Calculated properties

CO on an otherwise clean Au(111) surface, undissociated, 0.86 molecules/nm² | r²SCAN+rVV10 (remark: the real surface's reconstruction is left out) | minimum C-Au distance between adsorbate C and surface Au 2.00 angstrom | largest C-O bond length change upon adsorption 0.006 angstrom